DFT results

rMS-RPBEl run on Cr1 Pt6 Re1 in P4/mmm finished: magnetic moment = 0.5 μB/atom
MN15-L run on Fe3 Ni5 Pt2 in P4/mmm finished: magnetic moment = 1.3 μB/atom
PBEsol run on awaruite (Ni3Fe), +4.5% (111) biaxial strain, out-of-plane dimension fixed finished: magnetic moment = 1.2 μB/atom [measured: unstrained Fe0.25Ni0.75 (Pm-3m): saturation moment per atom 1.22 μB (single crystal, 300 K, atomically ordered, volume magnetization)]
r2SCAN run on Br6 Co1 Pt1 in C2/m, (110)-layered antiferromagnetic order finished: magnetic moment = 0.0 μB/atom
TM run on FeB-type MnB in Pnma finished: magnetic moment = 0.9 μB/atom [measured: saturation moment per atom 0.96 μB]
LDA run on TiCo2 in I41/amd (remark: doubtful) finished: magnetic moment = 0.0 μB/atom
TPSS run on Co3 Ni1 in P-6m2 finished: magnetic moment = 1.4 μB/atom
r2SCAN run on TiReFe4 in F-43m finished: magnetic moment = 1.7 μB/atom
WC run on CaScMn2Ge2 in P-3m1, spins parallel finished: magnetic moment = 1.0 μB/atom
PBEsol run on Nd2 O12 Pb2 W2 Zn1 in R-3 finished: magnetic moment = 0.3 μB/atom
HSE06 run on Mn1 Pt1 Sn1 in F-43m, at the lattice parameters of UPtSn finished: magnetic moment = 1.5 μB/atom [measured: unstrained Mn1 Pt1 Sn1 (C1b, F-43m): saturation moment per atom 1.14 μB]
r2SCAN run on K2BaMnV2O8 in P-3m1, +2% biaxial strain in the (11-20) plane finished: magnetic moment = 0.4 μB/atom
PBEsol run on Fe5 Pd2 Rh1 in I4/mmm finished: magnetic moment = 1.9 μB/atom
vdW-DF-C09 run on Ca1 Cr1 F6 in Fm-3m, at the lattice parameters of CaTiF6 finished: magnetic moment = 0.2 μB/atom
HSE06 run on Al1 Ba1 Ca1 O6 Ru1 in F-43m (remark: not the ground state) finished: magnetic moment = 0.3 μB/atom
LDA run on Mo1 Te8 V1 W2 in P3m1 finished: magnetic moment = 0.1 μB/atom